Computed values

formula & case & method & remark & ΔE_TS relative to the clean surface (gas-phase reference for both) [eV] \\
\hline
reaction Rh(cod)(Cp)* → Rh(cyclo[CCHCHCHCH])(cod)* + H* on Rh(211) precovered with 7.9 NH per nm² & 1.78 nm² cell, cod: 1,5-cyclooctadiene & optB88-vdW//rev-vdW-DF2 & the same calculation in rev-vdW-DF2 missed its lab check on clean surfaces' barriers; it binds differently on the clean surface & 2.23 \\
the reaction CH3CH2I* → CH3CHI* + H* on Ru(0001) precovered with 3.1 Me-amd per nm² & 1.59 nm² cell, Me-amd: N,N'-dimethylacetamidinate & r2SCAN+rVV10//rev-vdW-DF2 & the same calculation in rev-vdW-DF2 missed its lab check on clean surfaces' barriers; the barrier may be too high, as the path starts above the reactants' lowest state; the clean surface's cell may differ in width; the clean surface's value is doubtful; further bonds break past the saddle & 2.42 \\
Mo((CH3)3CN)2Cl2* → Mo(CH3C(CH2)(CH3)N)((CH3)3CN)Cl2* + H* on Mo(110) with 14.3 Al nm⁻² preadsorbed & supercell area of 1.75 nm² & rev-vdW-DF2 & this method missed its lab check on clean surfaces' barriers; the clean surface was searched harder than the layer & 3.22 \\
reaction Ir(CH2CHCHCH2)(Cp)* → Ir(CH2CHCHCH2)* + (Cp)* on Ir(211) precovered with 7.7 NH per nm² & supercell area of 1.82 nm² & rev-vdW-DF2 & this method missed its lab check on clean surfaces' barriers; the clean surface was searched harder than the layer; the clean surface's value is doubtful & 3.63 \\